{"formula": "Ru(acac)2(CO)2 adsorbed on Ru(10-15) precovered with 8.9 H per nm²", "case": "1.69 nm² cell, acac: acetylacetonate", "xc": "RPBE//rev-vdW-DF2", "remark": "the same calculation in rev-vdW-DF2 missed its lab check on clean surfaces; an adsorbed state may be short-lived; it binds differently on the clean surface", "change in adsorption energy from the clean surface (positive if weaker) [eV]": 1.25}
{"formula": "C2H5 adsorbed on the Mo(110) surface with 2.3 preadsorbed acetylacetonate ligands per nm²", "case": "1.75 nm² cell, acac: acetylacetonate", "xc": "rev-vdW-DF2", "remark": "this method missed its lab check on clean surfaces; the layer has a lower arrangement that the search missed; the clean surface's cell may differ in width", "change in adsorption energy from the clean surface (positive if weaker) [eV]": 0.27}